First-principles data

## gaseous WClBr4, name: tetrabromochlorotungsten
ωB97M-V//ωB97X-D3(BJ) results
remark: not checked against measurements; far from the other functionals
vertical ionization energy: 8.74 eV
IP_ad: 8.58 eV
electron affinity (adiabatic): 3.71 eV
VDE (anion): 3.84 eV

## gaseous SnMeCl2, name: dichloro(methyl)tin
PBE0-D3(BJ)//ωB97X-D3(BJ) results
remark: not checked against measurements
vertical ionization energy: 8.71 eV
IP_ad: 7.79 eV
electron affinity at the fixed neutral geometry: 2.33 eV
electron affinity (adiabatic): 3.01 eV
VDE (anion): 3.42 eV

## gaseous SiCl(NH2)2, name: diamidochlorosilicon
CCSD(T)//ωB97X-D3(BJ) results
remark: not checked against measurements
vertical ionization energy: 7.77 eV
IP_ad: 6.16 eV
electron affinity at the fixed neutral geometry: 0.72 eV
electron affinity (adiabatic): 1.59 eV
VDE (anion): 2.85 eV

## gaseous GeEtCl3, name: trichloro(ethyl)germane
B2GP-PLYP-D3(BJ)//ωB97X-D3(BJ) results
remark: not checked against measurements
vertical ionization energy: 10.97 eV
IP_ad: 10.14 eV
electron affinity (adiabatic): 1.18 eV
VDE (anion): 3.02 eV